## gaseous W(CO)4(N2)⁻, doublet, anion of: tetracarbonyl(dinitrogen)tungsten
ωB97X-D3(BJ) results
largest C-W-N angle: 172 degrees